Computed values

the reaction CH3C(CH2)CH2* → tmm* + H* on Hf/N-terminated HfN(100), tmm: trimethylenemethane; r²SCAN+rVV10//rev-vdW-DF2 (remark: not checked against measurements); reaction energy (each species adsorbed separately) -0.41 eV
the reaction CCHC(O)O* → CHC* + CO2* on Pt(111); RPBE//rev-vdW-DF2 (remark: not checked against measurements); reaction energy (each species adsorbed separately) -0.09 eV
reaction IrCp(CO)2* → Ir(CO)2* + (Cp)* on Ir(100); optB88-vdW//rev-vdW-DF2 (remark: this method puts whole depositions too far uphill; an adsorbate's ring lies on the surface, and has nearly left its metal); reaction energy (each species adsorbed separately) -0.70 eV
clean InAs(111)B-(2×2) surface, reaction SiH4(g) → SiH3* + H* (dissociative adsorption) at two atoms of one trimer (bare As and bare As), surface cell area 1.92 nm²; HSE06-D3(BJ)//r²SCAN+rVV10 (remark: not checked against measurements; other bonds change too); reaction energy (from the separated reactants to the product) 0.87 eV